## Ti at the coincidence interface of Cu(111) with O-terminated α-quartz SiO2(0001), one solute atom per 0.66 nm², matched at 4:1 surface cells, rotated by 0°, SiO2 strained by 2.8% and 2.8%
r2SCAN meta-GGA results
remark: not checked against measurements; an idealized interface, with no sites tried inside the SiO2
segregation energy at the most stable site, relative to a substitutional site in bulk Cu (negative = favorable segregation): -3.41 eV

## loss of H⁺ from [Ru(HO₂)₂(H₂O)₄]⁺ to give [Ru(HO₂)₂(OH)(H₂O)₃] in water, ligand, in any protonation state: peroxide
r2SCAN-D4/SMD//B3LYP-D4 with 12 explicit outer waters results
remark: the same calculation in ωB97M-V/SMD missed its lab check; the method's mean absolute error on like measurements is 2.6 log units
−log Ka at 25 °C: 5.1